Computed values

Formula	Theory	Anisotropic hyperfine constant b of ¹³C at C1 [MHz]
negatively charged NV center with a back carbon atom in cubic SiC strained by (−0.8%, −0.8%, 0%)	r2SCAN hyperfine tensor	31.9